DFT results

VCoSe3 in Ama2 by r²SCAN+rVV10 → energy of formation -0.5 eV per atom
NbRbCl6 in R-3 by r²SCAN+rVV10 → energy of formation -1.8 eV per atom
Pt4MnLa2Ge3 in P-4m2 by r²SCAN → energy of formation -1.0 eV per atom
AgLi3S2 in Ibam by r²SCAN → energy of formation -1.2 eV per atom
Heusler InCu2Sm by r²SCAN → energy of formation -0.4 eV per atom
Bi3Au4Sb in Pm-3m by r²SCAN+rVV10 → energy of formation 0.0 eV per atom
CuSrBr3 in Pna2_1 by r²SCAN+rVV10 → energy of formation -1.6 eV per atom
CuTiSiP in P4/nmm by r²SCAN → energy of formation -0.6 eV per atom
Ni2CrV3P6O24 in P1 by r²SCAN+U → energy of formation -2.4 eV per atom
Ti2UNa3S6 in C2/m by r²SCAN → energy of formation -1.6 eV per atom
PrRb3O3 in Imma by r²SCAN → energy of formation -2.0 eV per atom
La3CuAl2O9 in P-3m1 by r²SCAN → energy of formation -3.1 eV per atom
Ga3MnHf2 in P6_3/mmc by r²SCAN → energy of formation -0.5 eV per atom
Tl4SeS2 in Cmcm by r²SCAN+rVV10 → energy of formation -0.4 eV per atom
Sc4IrGa12 in Im-3m by r²SCAN → energy of formation -0.6 eV per atom
ZnK2Cl2F2 in I4/mmm by r²SCAN → energy of formation -2.4 eV per atom